ZnRhF7 (Imma, No. 74) by DFT (r2SCAN) => density-of-states mass of conduction electrons 28 m_e, Nc at 300 K 3.7e+21 cm⁻³, energy of the next same-spin conduction band above the lowest conduction band 0.00 eV, mh 15 m_e, DOS effective mass m*_DOS (holes) 16 m_e, valence-band effective DOS at 300 K 1.5e+21 cm⁻³
K2HoYSe4 (P2/m, No. 10) by r²SCAN+rVV10 => formation energy -2.06 eV per atom
PbIn2ThTe4 (P2/m) by r²SCAN+rVV10 shifted to the HSE06 gap => calculated absorption onset relative to the band gap 0.76 eV, optical absorption edge at 10 μm⁻¹ (direct transitions only) 1.73 eV, direct optical absorption coefficient α at λ = 589 nm 33 per μm, theoretical maximum power conversion efficiency of a 0.5 μm thick solar cell from direct absorption 11.6 %
CsTlSnBr6 (P312, No. 149) by r²SCAN+rVV10 => electric field gradient Vzz at Sn -0.043 ×10²¹ V/m², asymmetry parameter η of the Sn EFG tensor 0.00, electric field gradient Vzz at Br 38.6 ×10²¹ V/m², asymmetry parameter η of the Br EFG tensor 0.16, magnitude of e²qQ/h at the Br site 288 MHz, frequency of the uppermost Br NQR line 145 MHz